[DFT-PBEsol] K₂Cu₂SeTe (P-6m2): atomic volume = 25.9 Å³ per atom
[DFT-PBEsol] Nb3Rh (Pm-3n), -0.75% biaxial strain in the (001) plane: lowest optical phonon frequency at Γ (imaginary shown as negative) = 105.8 cm⁻¹
[DFT-PBEsol] KNaSiF₆ (sodium potassium fluorosilicate) (P312): E_form = -3.15 eV atom⁻¹
[LAK] V₆TaMo (P4/mmm): density of states within about 0.2 eV of the Fermi energy = 1.570 states/eV per atom
[DFT-r2SCAN] HfScCoNi (Amm2): calculated density = 8.970 g cm⁻³, nearest-neighbor distance averaged over all atoms = 2.593 Å, a-axis length = 4.247 Å, b = 3.188 Å, lattice parameter c = 9.328 Å, average of the 7 shortest interatomic distances from the Sc site = 2.665 Å
[mTASK] Hf₂SnSiO₈ (Cmm2): harmonic mean of the directional hole effective masses = 1.976 m0
[DFT-PBEsol] Ge3Si2 (R-3m) (remark: without LO-TO splitting): ω_max(Γ) = 465 cm⁻¹
[DFT-r2SCAN] Sc₃InN₄ (Cmmm), +1.5% isotropic strain within the (001) plane: atomic volume = 12.1 Å³ per atom